Computed values

## sodium beryllium hydride Na4BeH6 [Cc]
r2SCAN shifted to the HSE06 gap results
direct absorption edge (α = 1 μm⁻¹): 5.52 eV
theoretical blueshift of the absorption onset from the bandgap: 0.13 eV
direct absorption edge (α = 10 μm⁻¹): 5.66 eV
589 nm absorption coefficient due to k-conserving transitions: 0.00 per μm
ideal solar cell efficiency for a 0.5 μm thick absorber with direct absorption only: 0.0 %